First-principles data

B3LYP-D4/C-PCM with no outer waters predicts that aqueous [Co(C2H3N3)2(H2O)4]²⁺ (octahedral, quartet, ligand bound by 2 ring N, protonated at ring N ×2; ligand, in any protonation state: 1,2,4-triazole) has a shortest bond length from Co to the ligand's ring N of 2.093 Å, a longest bond length from Co to the ligand's ring N of 2.101 Å, a length of the shortest Co–OH₂ bond of 2.136 Å and a longest Co–water bond distance of 2.188 Å.